Simulation summary

otherwise H-covered Si(110), band of the bend of SiH bonded to Ge and two Si (2 modes per cell) at the reacting site before the step SiH2Cl2(g) → SiH2Cl* + Cl* (at two bonded surface atoms (bare Ge and bare Ge)), 1.3 nm² cell by r²SCAN+rVV10 -> harmonic wavenumber (intensity-weighted mean) 614 cm-1, harmonic wavenumber with D in place of H 454 cm-1
quartz (O2Si) (P3221), (C_Si + C_Si) complex, charge +1, C1 symmetry, local vibrational mode: the 2nd highest of 5 by r²SCAN (remark: its lab check passed, but had no case like this) -> harmonic wavenumber 1555 cm-1, harmonic wavenumber (¹³C in place of ¹²C at both of the defect's C) 1515 cm-1, harmonic wavenumber (¹⁸O in place of ¹⁶O at an O 1.27 Å from the defect's C) 1539 cm-1